DFT results

Formula & Symmetry & Case & Theory & Remark & Static dielectric constant κ \\
\hline
Cs$_2$NaIrCl$_6$ & Fm$\bar{3}$m, No. 225 & +1.6% uniaxial strain along [110] & r2SCAN meta-GGA & - & 6.4 \\
Mg$_2$AsN$_3$ & Cmc2$_1$, No. 36 & - & DFT (PBEsol) & - & 9.1 \\
CdZnS$_2$ & I$\bar{4}$2d, No. 122 & - & r2SCAN meta-GGA & - & 9.0 \\
Ba$_3$SrMg$_2$P$_4$ & Cm, No. 8 & - & DFT (PBEsol) & doubtful & 16.9 \\